parallel bilayer of Bi2Se3 on InSe with its upper layer shifted 5/6 of the cell's long diagonal from AbbA AbCaB stacking, sites lettered from the bottom, anions in capitals, strained to a common lattice, AbbA BcAbC is at 1/3 by r2SCAN+rVV10 (remark: not checked against measurements) → energy relative to AbbA BcAbC stacking 61.21 meV per unit cell, interlayer spacing between the facing atomic planes 3.457 Å, electrostatic potential step (vacuum above minus below) -20.6 mV